Computed values

With GGA-PBE, we obtain for TiNbO4(100) (No. 119) (slab thickness = 5.9 Å) a mean distance to the nearest neighbour of 1.909 Å, a distance between the film's outermost nuclei of 4.773 Å and a shortest distance between two atoms of 1.804 Å.
With GGA-PBEsol, we obtain for TiWGe2Si2(100) (No. 5) (slab thickness = 8.3 Å) a mean distance to the nearest neighbour of 2.528 Å, a distance between the film's outermost nuclei of 6.701 Å and a shortest distance between two atoms of 2.458 Å.
With GGA-PBE, we obtain for the (010) surface of BiSbSTe2 (C2/m) (4.2 Å film) a mean distance to the nearest neighbour of 2.648 Å, a distance between the film's outermost nuclei of 3.652 Å and a shortest distance between two atoms of 2.421 Å.
With GGA-PBE, we obtain for monoclinic GaAlO3(001) (slab thickness = 22.4 Å) a mean distance to the nearest neighbour of 1.851 Å, a distance between the film's outermost nuclei of 21.15 Å and a shortest distance between two atoms of 1.776 Å.
With GGA-PBEsol, we obtain for wurtzite GaSb(10-10) (slab thickness = 11.2 Å) a mean distance to the nearest neighbour of 2.618 Å, a distance between the film's outermost nuclei of 9.295 Å and a shortest distance between two atoms of 2.571 Å.
Calculations on θ-Al2O3(100) (slab thickness = 17.2 Å) with GGA-PBEsol yield a mean distance to the nearest neighbour of 1.791 Å, a distance between the film's outermost nuclei of 15.35 Å and a shortest distance between two atoms of 1.752 Å.
With r²SCAN, we obtain for In2AlAs3(100) (No. 119) (slab thickness = 10.5 Å) a mean distance to the nearest neighbour of 2.540 Å, a distance between the film's outermost nuclei of 9.055 Å and a shortest distance between two atoms of 2.425 Å.
With GGA-PBEsol, we obtain for PdNiGe(100) (No. 31) (slab thickness = 7.8 Å) a mean distance to the nearest neighbour of 2.406 Å, a distance between the film's outermost nuclei of 6.520 Å and a shortest distance between two atoms of 2.326 Å.
With GGA-PBEsol, we obtain for TaNbP2(100) (No. 44) (slab thickness = 9.9 Å) a mean distance to the nearest neighbour of 2.465 Å, a distance between the film's outermost nuclei of 8.397 Å and a shortest distance between two atoms of 2.384 Å.
Calculations on the (100) surface of FeTeS (Pmn21) (7.2 Å film) with GGA-PBEsol (remark: doubtful) yield a mean distance to the nearest neighbour of 2.222 Å, a distance between the film's outermost nuclei of 5.786 Å and a shortest distance between two atoms of 2.093 Å.
Calculations on Ruddlesden-Popper Ba2ZrS4(100) (slab thickness = 7.4 Å) with GGA-PBEsol yield a mean distance to the nearest neighbour of 2.657 Å, a distance between the film's outermost nuclei of 5.477 Å and a shortest distance between two atoms of 2.378 Å.
Calculations on Ni2AgSn(110) (No. 225) (slab thickness = 4.3 Å) with GGA-PBEsol yield a mean distance to the nearest neighbour of 2.580 Å, a distance between the film's outermost nuclei of 2.863 Å and a shortest distance between two atoms of 2.578 Å.
With GGA-PBE, we obtain for FeCu3(110) (No. 123) (slab thickness = 7.2 Å) a mean distance to the nearest neighbour of 2.502 Å, a distance between the film's outermost nuclei of 5.392 Å and a shortest distance between two atoms of 2.437 Å.
With GGA-PBE, we obtain for α-ZrSi(010) (slab thickness = 3.8 Å) a mean distance to the nearest neighbour of 2.568 Å, a distance between the film's outermost nuclei of 2.077 Å and a shortest distance between two atoms of 2.409 Å.
Calculations on VIrO4(100) (No. 65) (slab thickness = 6.3 Å) with DFT-LDA yield a mean distance to the nearest neighbour of 1.858 Å, a distance between the film's outermost nuclei of 5.977 Å and a shortest distance between two atoms of 1.727 Å.
With GGA-PBEsol, we obtain for a (001)-oriented film of RuCoSi2 (t ≈ 9 Å, outermost Ru atoms replaced with Ir) a mean distance to the nearest neighbour of 2.330 Å, a height between the outermost atoms of 7.462 Å and a distance from a replaced site to the nearest atom of the rest of the film of 2.358 Å.